DFT results

According to r2SCAN meta-GGA, the Fᵢ-Sc_Si complex in 4H-SiC (4H polytype, charge 0, C1 symmetry, local vibrational mode: the only one, mainly a stretch of C-F) has a change in harmonic vibrational frequency when carbon-13 replaces one carbon-12 atom 1.43 Å from the defect's fluorine of -14.9 cm^-1.
At the r2SCAN meta-GGA level, the Fᵢ-B_Ga complex in GaN (charge -1, C3v symmetry, local vibrational mode: the 4th highest of 7, mostly of atoms other than the defect's F and B) (remark: may lie within the host's longitudinal optical band) shows a ν_harm(¹⁵N) − ν_harm(¹⁴N) for substitution of one N at a distance of 2.16 Å from the defect F of -8.5 cm^-1.